Simulation summary

With r²SCAN+rVV10, we obtain for Ir_6/SiO2(101) (α-cristobalite, 4.9 NH2 nm⁻²) (minimum-energy piled-up or vertical arrangement) (remark: may include a change of the surface itself; the surface is metastable, as it has a lower form) a shortest Ir-Ir bond length in the cluster of 2.34 Å, a shortest adsorbate–N(surface) distance of 2.16 Å, a net Bader charge of the cluster of -0.33 e, a cluster-projected net spin moment, Hirshfeld scheme of 5.5 μB and a cluster adhesion energy referenced to the unrelaxed gas-phase cluster in its supported shape (positive means bound) of 3.30 eV.
Calculations on CH3CH2CHC* → CH3CHCHC* + H* on Rh(111) with r²SCAN+rVV10//rev-vdW-DF2 (remark: not checked against measurements; the slab's lower magnetic state isn't used) yield a Δ_rE for separately adsorbed species of -0.05 eV.
With r²SCAN on r²SCAN+rVV10 geometries, we obtain for a free-standing (011) film of 8 cation layers cut from polar orthorhombic (Pca21) Hf0.5Zr0.5O2 (polar axis c, Hf and Zr in alternate planes, with 2 H2O taken up on each face per 37 Å² cell) (remark: not checked against measurements; includes the effect of the field from its faces' net charge; it may have no barrier to the lower form; only metastable) a surface excess energy per unit area relative to the parent crystal and gaseous H2O at 0 K, averaged over both sides of 0.372 J m-2 and a total energy referenced to the bulk monoclinic (P21/c) crystal and isolated H2O molecules at T = 0 K of 163.5 meV per cation.
Calculations on an O atom (bonded to 2 Ga and 1 Zn; 2.73 Å from the defect) at an O vacancy holding one H (charge +1; as H on metal; the missing O was bonded to 2 Ga and 2 Zn; nearest metals Ga at 1.8 Å, Ga at 2.3 Å, Zn at 2.3 Å, Zn at 2.5 Å and Zn at 3.2 Å) in amorphous In-Ga-Zn oxide (In:Ga:Zn = 1:3:6) with LAK on r²SCAN geometries (remark: such values missed their lab check; a learned potential made the glass) yield an oxygen-17 quadrupolar coupling C_Q of 4.50 MHz.
Calculations on the reaction O-H* + MoCl5 → O-MoCl4* + HCl at a full inhibitor layer of ethanol (bound by EtOH + OH* → C2H5O* + H2O; 5.9 per nm²), less one molecule per cell, on OH-terminated amorphous HfO2 (6.7 OH nm⁻²) (A = 1.19 nm², P = 10 Pa) with transition-state theory on HSE06-D3(BJ)//r²SCAN+rVV10 (remark: not checked against measurements; from a constrained structure, not a true saddle; one patch of a glass that a learned potential made; with estimated vibrations) yield a log10 of the reaction probability at 400 °C of -2.1.
With LAK on r²SCAN geometries, we obtain for an H atom (neighbours In at 1.80 Å (which has 5 O), In at 2.16 Å (3 O); nearest O at 2.42 and 2.65 Å) at an O vacancy holding one H (charge -1; as H on metal; the missing O was bonded to 3 In; nearest metals In at 1.6 Å, In at 2.1 Å, In at 2.2 Å, Ga at 2.9 Å and Ga at 3.5 Å) in amorphous InGaZnO4 cooled from the melt at 3 K/ps (remark: such values missed their lab check, which had only other elements; a learned potential made the glass; metals trap two of the electrons, and in HSE06 such forms are almost never as stable as charge +1) a quadrupolar coupling C_Q(²H) of 0.054 MHz and an electric field gradient asymmetry parameter of 0.24.
Calculations on CH3C(C)CH3* on Si-terminated Mo5Si3(110) with rev-vdW-DF2 (remark: this method missed its lab check) yield an E_f (vs. CH4(g), H2(g)) of 2.88 eV.
Calculations on an isolated neutral Ti–Ir atom pair (lowest-lying state found, measured from the free-atom dissociation limit) with scalar-relativistic r²SCAN (remark: not checked against measurements; r2SCAN's free Ti atom has a configuration that isn't the lowest in CCSD(T); lacks spin-orbit coupling, which matters here) yield an interaction energy at a separation of 1.6 Å of -1.007 eV and an interaction energy at a separation of 1.8 Å of -4.672 eV.
With r²SCAN + Landauer transport, we obtain for the Al-rich 1/2[1 -1 1](1 0 0) APB in CsCl-type NiAl (remark: this method missed its lab check on pure metals' clean boundaries) a resistance–area product (RA) of 0.557 fΩ m², a mean reflection coefficient for electrons of 35.4 % and a Landauer conductance per unit area of 0.6365 ×10¹⁵ S/m².
Calculations on a complex of substitutional S and an O interstitial in diamond cubic Si (charge +1, spin 1/2, about C1 symmetry, nucleus: Si with 4 Si at 2.35 to 2.36 Å, 3.66 Å from the atom with the most spin) with r²SCAN on HSE06 geometries (remark: the isotropic part lacks core polarization) yield a ²⁹Si isotropic hyperfine coupling constant of -30.0 MHz and a b(²⁹Si) (A∥ = a + 2b) of -2.28 MHz.
With LAK, we obtain for CuTe2 (space group Pa-3) (r2SCAN structure) a ⟨v_F⟩ of 4.46 ×10⁵ m/s.
With PBE0-D3(BJ)//ωB97X-D3(BJ), we obtain for the gas-phase dissociation YH(OEt)2 → YH(OEt) + OEt (remark: not checked against measurements; a structure keeps a stray imaginary mode) a ΔE_diss(0 K) of 4.66 eV.
Calculations on an adlayer of atomic I on Mo/Si-terminated tetragonal MoSi2(110) (1.25 nm² cell) with r²SCAN+rVV10//rev-vdW-DF2 (remark: not checked against measurements; the surface itself rearranges) yield a mean reaction energy per adsorbate for forming the adlayer from I2(g), at 8.0 nm⁻² of -1.30 eV.
Calculations on the surface reaction SiHOCH(CH3)2_ads → CH3CH(CH3)O_ads + SiH_ads on C54 TiSi2(111), Si termination with harmonic transition-state theory on RPBE//rev-vdW-DF2 yield a log10 of the forward rate coefficient in s⁻¹ at 200 °C of 1.8, a log10 of the forward rate coefficient in s⁻¹ at 300 °C of 3.5, a log10 of the forward rate coefficient in s⁻¹ at 400 °C of 4.8 and a log10 of the backward rate constant in site⁻¹ s⁻¹ at 300 °C and unit coverages of 7.6.
Calculations on a single Cu adatom at a B step (with a triangular microfacet) of Ru(0001) with r²SCAN+rVV10 (remark: this method missed its lab check on barriers; the slab's magnetism may be an artefact) yield an E_d on the upper terrace (hop mechanism) of 0.130 eV and a step-edge diffusion barrier (hopping along the step's foot) of 0.481 eV.
With B2GP-PLYP-D3(BJ)//ωB97X-D3(BJ), we obtain for the gas-phase ion-pair formation e⁻ + GeMeF3 → GeMeF2⁺ + F⁻ + e⁻ (remark: not checked against measurements) a 0 K thermochemical threshold energy of 10.41 eV.
Calculations on N solute at the Σ13 (320)/[001] symmetrical tilt grain boundary of fcc Cu (solute concentration at the boundary of 1 atom/0.69 nm²) with DFT (r2SCAN) (remark: only its sign was checked against measurements) yield a solute-induced change in the work of separation per solute atom in the Rice-Wang model, solute staying where cleavage leaves it (negative = embrittling) of -0.26 eV and a ΔW_sep per unit area, no solute redistribution after cleavage of -0.06 J m-2.
With ωB97M-V//PBE0-D3(BJ), we obtain for the gas-phase reaction TaF4(OtBu) → TaF4(OH) + Me2C=CH2 (remark: not checked against measurements) a ΔH_298K for the reaction of 85.8 kJ mol⁻¹, a Δ_rG (298 K, 1 bar) of 32 kJ mol⁻¹, a Δ_rG (500 K, 1 bar) of -7 kJ mol⁻¹ and a Δ_rG (700 K, 1 bar) of -47 kJ mol⁻¹.
With HSE06 (relaxed in HSE06), we obtain for V_O defect in amorphous In-Ga-Zn oxide, In/Ga/Zn = 5/1/3 (sample #6 (168 atoms), Fermi level at the CBM, relative to ½O2) (remark: a learned potential made the glass; not checked against measurements) an E_form (q = +2, most stable site) of 1.34 eV and an E_form (q = 0, most stable site) of 2.50 eV.
With HSE06 on r²SCAN geometries, we obtain for an O atom (bonded to 2 In and 2 Zn; 3.68 Å from the defect) at interstitial H (charge -1; as a hydroxyl; nearest metals Zn at 2.3 Å, Ga at 2.5 Å, Zn at 2.6 Å, In at 2.8 Å and Zn at 2.9 Å) in In-Ga-Zn oxide (amorphous, 4:2:3 metal atomic ratio) (remark: such values missed their lab check; a learned potential made the glass; it may ionize in a larger cell; metals trap two of the electrons, and in HSE06 such forms are almost never as stable as charge +1; includes a lasting rearrangement of the glass) an oxygen-17 quadrupolar coupling C_Q of -0.96 MHz.
Calculations on one Ir atom on substrate-free monolayer 1H-TaS2 with an isolated O_S point defect in the top S sublayer with r²SCAN+rVV10 on rev-vdW-DF2 geometries (remark: not checked against measurements; a trap on the path costs more to leave; from below, a trap on the path costs more to leave; noisy, as this method makes the sheet falsely magnetic) yield a permeation barrier through the sheet from the upper side, relative to the adsorption site where the atom lands of 1.91 eV and a permeation barrier through the sheet from the lower side, relative to the adsorption site where the atom lands of 2.33 eV.
With LDA + Kubo-Greenwood on PBEsol geometries, we obtain for amorphous ScAl (melt-quenched, atoms at rest) (remark: the same calculation in r2SCAN missed its lab check on glasses; not fully relaxed; a learned potential made the glass) a residual resistivity ρ_0 of 178 μΩ cm.
Calculations on gaseous NiF(dmamp) (name: (1-dimethylamino-2-methyl-2-propoxo)fluoronickel) with PBE0-D3(BJ)//ωB97X-D3(BJ) (remark: not checked against measurements) yield a vertical ionization energy of 8.62 eV, an adiabatic ionization energy of 8.16 eV, an adiabatic electron affinity of 0.69 eV and a VDE (anion) of 1.05 eV.
With r²SCAN-D4//ωB97X-D3(BJ), we obtain for the gas-phase dissociative ionization e⁻ + SiMe(NH2) → SiMe⁺ + NH2 + 2 e⁻ (remark: not checked against measurements) a 0 K thermochemical threshold energy of 11.49 eV.